Simulation summary

TlTaS₃ (space group Pnma, no. 62), (010)-oriented surface, 6.9 Å film by DFT (r2SCAN) → surface energy per unit area 0.21 J/m^2
AlInGa₄P₄As₂ (space group Cm, no. 8), (010)-oriented surface, 5.9 Å film by DFT (PBEsol) → VBM depth below vacuum 5.29 eV
SnPtS4 (space group P2/m), sheet, 1 layer by DFT (LDA) → calculated smallest direct gap 1.642 eV
Au3In2Bi (space group C2/m) by DFT (PBE) → minimum interatomic distance 2.936 Å